DFT results

Nb1 Ni7 (P-6m2, No. 187), neutral vacant nickel site (site 3 of 3), 24-atom supercell, Nb-rich conditions by PET-OMAD-S (machine-learned potential) → formation energy 1.5 eV
K2BaMnV2O8 (P-3m1), neutral V vacancy, 28-atom cell, from the pure elements by r2SCAN (remark: doubtful) → formation energy 9.7 eV
O6 P2 Pb1 (P2$_{1}$/c, No. 14), neutral vacant phosphorus site (site 1 of 4), 72-atom simulation cell, with respect to the elemental phases by vdW-DF (remark: doubtful: it includes the strain energy of another functional's geometry) → formation energy 9.3 eV
Al1 Au2 Mn1 (P6$_{3}$/mmc, No. 194), neutral aluminum on the manganese site, 32-atom simulation cell, with respect to the elemental phases by r2SCAN → formation energy 0.2 eV
ScRh6As4 (P-6m2), neutral As vacancy (9-fold site), 33-atom cell, from the pure elements by LDA (remark: doubtful: it includes the strain energy of another functional's geometry) → formation energy 3.0 eV
Ag1 Ga2 Pt2 (P4/mbm, No. 127), neutral vacant platinum site, 30-atom simulation cell, with respect to the elemental phases by mBEEF (remark: doubtful: it includes the strain energy of another functional's geometry) → formation energy 1.8 eV
Nb1 O8 Ti3 (C2/m, No. 12), neutral oxygen self-interstitial, 36-atom simulation cell, with respect to the elemental phases by r2SCAN → formation energy -1.1 eV
Al2 As5 In4 P1 (P3m1, No. 156), neutral aluminum on the arsenic site (site 5 of 5), 36-atom simulation cell, with respect to the elemental phases by mBEEF (remark: doubtful: it includes the strain energy of another functional's geometry) → formation energy 2.8 eV
Al1 Nb8 (Fmmm, No. 69), neutral niobium on the aluminum site, 36-atom supercell, Al-rich conditions by PET-OMAD-S (machine-learned potential) → formation energy 0.0 eV
Al1 Ga3 P2 Sb2 (Amm2, No. 38), neutral vacant gallium site (site 1 of 2), 32-atom simulation cell, with respect to the elemental phases by HSE06 (remark: doubtful: it includes the strain energy of another functional's geometry) → formation energy 3.0 eV
S6 Sn3 Te2 Ti1 (P3m1, No. 156), neutral vacant sulfur site (site 5 of 6), 36-atom simulation cell, with respect to the elemental phases by r2SCAN (remark: doubtful: it includes the strain energy of another functional's geometry) → formation energy 1.7 eV
Ag1 Si1 Sr1 (I-4m2, No. 119), neutral silicon on the silver site, 30-atom simulation cell, with respect to the elemental phases by PET-OMAD-S (machine-learned potential) → formation energy -0.8 eV
Al2 Ga1 P1 Sb2 (P1, No. 1), neutral phosphorus on the antimony site (site 2 of 4), 24-atom simulation cell, with respect to the elemental phases by PET-OMat-S (machine-learned potential) → formation energy -0.8 eV
Al2 Cu5 Ni1 (P4/mmm, No. 123), neutral copper on the aluminum site (next to 8 Cu and 4 Ni), 32-atom simulation cell, with respect to the elemental phases by HSE06 (remark: doubtful: it includes the strain energy of another functional's geometry) → formation energy 1.3 eV
Br4 I2 K2 Te1 (I4/m, No. 87), neutral iodine on the tellurium site, 36-atom simulation cell, with respect to the elemental phases by LDA (remark: doubtful: it includes the strain energy of another functional's geometry) → formation energy 1.7 eV
In1 Pd1 (C2/m, No. 12), neutral vacant indium site (next to 6 Pd), 30-atom supercell, In-rich conditions by PBEsol → formation energy 1.7 eV